Simulation summary

Calculations on hcp rubidium (space group P6₃/mmc) with DFT-HSE06 (remark: doubtful: it includes the strain energy of another functional's geometry) yield an energy relative to bcc of -7.44 meV per atom.